Q: What does r²SCAN give for SrLaAuSi3 (space group Fmmm, orthorhombic)?
A: The formation energy from the elements is -0.8 eV/atom.